Ti4In2C in Pnnm, no. 58 / r2SCAN meta-GGA / total magnetic moment per atom 0.00 Bohr magnetons per atom
(10-17) Ca2AsI surface in R-3m, no. 166 / r2SCAN meta-GGA / surface formation energy 0.43 J m⁻²
PtTe in P42/m, no. 84 / r2SCAN+rVV10 / equilibrium crystal shape (ECS) elongation 1.02 / Wulff shape flatness 1 / relative area of the most exposed facet family in the Wulff construction 22 % / average surface energy γ_avg of the Wulff particle 0.97 J m⁻² / formation energy ΔEf for a 5 nm crystallite -0.125 eV per atom / equilibrium morphology sphericity 0.97
Sc2GeO5 in C2/c, no. 15 / HSE06 hybrid DFT / theoretical direct band gap 6.18 eV / theoretical SOC-corrected band gap 6.18 eV
(112) CoIr4 surface in I4/m, no. 87 / r2SCAN meta-GGA / electron work function 5.09 eV
LiMgPt2Al2 in P-3m1, (0001) surface / r2SCAN meta-GGA / electron work function 3.20 eV
Zr2GeN in P63/mmc, no. 194, neutral nitrogen monovacancy (V_{N}), N-rich chemical potentials / r2SCAN meta-GGA / ΔEf 4.04 eV
K2Sr(SeO4)2 in R-3m, no. 166 / r2SCAN+rVV10 / bulk modulus B 50 GPa
gold(I) sulfide (Au2S) in Pn-3m, no. 224 / G₀W₀@r2SCAN (with r2SCAN's spin-orbit coupling added) / theoretical smallest direct gap from G0W0 with spin-orbit coupling 2.88 eV / theoretical energy difference between the lowest direct and fundamental quasiparticle gaps (G₀W₀ including spin–orbit coupling) 0.00 eV
lithium niobite (LiNbO2) / r2SCAN+rVV10 / total magnetic moment per atom 0.00 Bohr magnetons per atom
(101) Li4Zr3O8 surface in P2/c, no. 13 / r2SCAN meta-GGA / surface formation energy 1.06 J m⁻²
CaCu2Al in R-3m, no. 166 / r2SCAN meta-GGA / shear elastic modulus 33 GPa / modulus of elasticity in tension 86 GPa
Mg2SeS in I-42d, no. 122 / HSE06 hybrid DFT / theoretical bandgap energy 3.96 eV
Cu2InGaTe2Se2 in C2, no. 5, lithium interstitial defect (Li_{i}) / the study of a defect (r2SCAN+rVV10, against HSE06's band edges) / defect formation energy at mid-gap under the most favorable growth conditions 1.06 eV / interstitial E_f at EF = Eg/2 (elemental chemical potential) -0.85 eV
SrZn2O3 in Pmn21, no. 31 / r2SCAN meta-GGA / volume 13.8 Å^3/atom
Si2BAs in I-42d, no. 122 / r2SCAN+rVV10 / bulk modulus B 115 GPa